At the HSE06 level, ZnHfO3 in #161 shows a net magnetization of 0.00 Bohr magnetons per atom.

At the r²SCAN level, V4Zn5 in #139 shows a net magnetization of 0.00 Bohr magnetons per atom.

According to r2SCAN+rVV10, MnZrI6 in #163 has a net magnetization of 0.00 Bohr magnetons per atom.

According to r2SCAN+rVV10, MnAs2O6 in P-31m has a net magnetization of 0.00 Bohr magnetons per atom.